DFT results

At the DD-PBE0 on HSE06 geometries level, rhenium substituting for silicon in 4H-SiC (4H polytype, charge 0, spin 1/2, on the hexagonal site of Si, about Cs symmetry, nucleus: Si with 4 C at 1.86 to 1.89 Å, 3.11 Å from the atom with the most spin) (remark: a mean over unlike nuclei or directions) shows a ∫(ρ↑ − ρ↓) dV over the atom's Voronoi cell of 0.016 electrons.
At the LDA + Landauer transport level, manganese at the Σ11 [1$\bar{1}$0](332) symmetrical tilt grain boundary in body-centered cubic molybdenum (solute in place of Mo, solute density per area 1.07 nm⁻²) (remark: the same calculation in r2SCAN missed its lab check on pure metals' clean boundaries; what a magnetic solute adds depends strongly on the functional; the functionals differ on the solute's moment; may not be converged; its magnetic state is unsure) shows a spin-up specific resistance of 1.68 fΩ m² and a spin-down areal resistance of 1.68 fΩ m².